## gas-phase dissociative ionization e⁻ + SbH2(tBu) → SbH2⁺ + tBu + 2 e⁻
PBE0-D3(BJ)//ωB97X-D3(BJ) results
remark: not checked against measurements
thermochemical threshold energy at 0 K: 10.68 eV

## the gas-phase dissociative ionization e⁻ + Ga(acac) → Ga⁺ + acac + 2 e⁻, acac: acetylacetonato
CCSD(T)//ωB97X-D3(BJ) results
remark: not checked against measurements
thermochemical threshold energy at 0 K: 10.30 eV

## gas-phase dissociative electron attachment e⁻ + MoCl(NCMe)2 → Mo(NCMe)2 + Cl⁻, NCMe: acetonitrile
r2SCAN-D4//ωB97X-D3(BJ) results
remark: not checked against measurements; an electronic state is unsure
thermochemical threshold energy at 0 K: 0.89 eV

## the gas-phase dissociative electron attachment e⁻ + B(vinyl) → B + C2H3⁻
PBE0-D3(BJ)//ωB97X-D3(BJ) results
remark: not checked against measurements
thermochemical threshold energy at 0 K: 3.69 eV

## gas-phase dissociative ionization e⁻ + YCl2(OEt) → YCl2 + OEt⁺ (rearranged) + 2 e⁻
B2GP-PLYP-D3(BJ)//ωB97X-D3(BJ) results
remark: not checked against measurements
thermochemical threshold energy at 0 K: 11.33 eV

## the gas-phase ion-pair formation e⁻ + BCl2(dmae) → BCl(dmae)⁺ + Cl⁻ + e⁻, dmae: 2-dimethylaminoethoxo
PBE0-D3(BJ)//ωB97X-D3(BJ) results
remark: not checked against measurements
thermochemical threshold energy at 0 K: 5.88 eV

## electron-induced heterolytic cleavage SiCl3(NH3) → SiCl2(NH3)⁺ + Cl⁻ in the gas phase
PBE0-D3(BJ)//ωB97X-D3(BJ) results
remark: not checked against measurements
thermochemical threshold energy at 0 K: 6.53 eV

## electron-attachment-induced fragmentation of vapor-phase SbHBr into SbBr⁻ and neutral H
ωB97M-V//ωB97X-D3(BJ) results
remark: not checked against measurements
thermochemical threshold energy at 0 K: 0.89 eV

## the gas-phase dissociative electron attachment e⁻ + WFCl → WCl⁻ + F
B2GP-PLYP-D3(BJ)//ωB97X-D3(BJ) results
remark: not checked against measurements; a ground state's spin is unsure
thermochemical threshold energy at 0 K: 4.60 eV

## the gas-phase ion-pair formation e⁻ + PhOMe → OPh⁻ + CH3⁺ + e⁻, parent molecule: anisole
CCSD(T)//ωB97X-D3(BJ) results
remark: not checked against measurements
thermochemical threshold energy at 0 K: 10.29 eV

## electron-induced heterolytic cleavage SiFCl2I → SiFCl2⁺ + I⁻ in the gas phase
PBE0-D3(BJ)//ωB97X-D3(BJ) results
remark: not checked against measurements
thermochemical threshold energy at 0 K: 8.44 eV

## the gas-phase dissociative electron attachment e⁻ + GeCl(OH) → Ge(OH)⁻ + Cl
ωB97M-V//ωB97X-D3(BJ) results
remark: not checked against measurements
thermochemical threshold energy at 0 K: 3.77 eV